L10 NiPt in P4/mmm, #123, Si incorporated on the Pt sublattice (SiPt), on 1 of 16 sublattice sites by r2SCAN → density of states within about 0.4 eV of the Fermi level 0.932 states/eV per atom, spin polarisation near the Fermi level -56.36 %, net spin moment of the cell 19 μB, largest spin moment on one atom 0.971 μB
intermetallic Pt2CuAl in Pmmm, #47, neutral Cu monovacancy (VCu), cell size N_atoms = 32 by r2SCAN → density of states within about 0.4 eV of the Fermi level 0.261 states/eV per atom
tantalum niobium tungsten carbide Ta2NbW3C6 in Cm, #8, Mo incorporated on the W sublattice (MoW) (site 2 of 3), on 1 of 6 sublattice sites by PBEsol → substitution energy -0.02 eV
BaAlSiF(1 0 0) surface in P4/nmm, #129, t_film = 8.4 Å by r2SCAN → electron affinity 3.16 eV
intermetallic Y2Au2Bi(1 0 0) surface in P4/mbm, #127, t_film = 3.9 Å by HSE06 → density of states within about 0.2 eV of the Fermi level 0.359 states/eV per atom
Y4ScS4 in I4/m, (101) surface, 9.1 Å film by vdW-DF-cx (remark: doubtful: it includes the strain energy of another functional's geometry) → surface energy 1.33 J/m²
intermetallic TiCrMnAl in F-43m, #216 by HSE06 (remark: doubtful) → net moment 0.99 μB per atom
SrNi2F6 in P-31m by HSE06 → volume 14.0 Å³ per atom